Mg3Si2Y2 in C2/m, #12 by DFT (r2SCAN) => average first-shell bond length around the Mg site 3.093 Å